formula & system & theory & remark & log10 of the reactive sticking probability at 300 °C, assuming no blocking by the layer \\
\hline
HCHO(ads) → CH$_{2}$(ads) + O(ads) on Ir(111) with 1.9 nm⁻² of preadsorbed hexafluoroacetylacetonate & 1.61 nm² cell, hfac: hexafluoroacetylacetonate & harmonic transition-state theory on optB88-vdW//rev-vdW-DF2 & the same calculation in rev-vdW-DF2 missed its lab check on clean surfaces' barriers; any barrier to entering the layer is left out & -5.7 \\
elementary step CH$_{3}$CH$_{2}$OH(ad) → CH$_{2}$CH$_{2}$OH(ad) + H(ad) on acac-modified Rh(111) (ligand density 1.9 nm⁻²) & 1.57 nm² cell, acac: acetylacetonate & harmonic transition-state theory on r2SCAN+rVV10//rev-vdW-DF2 & the same calculation in rev-vdW-DF2 missed its lab check on clean surfaces' barriers; any barrier to entering the layer is left out; the slab's lower magnetic state isn't used & -0.9 \\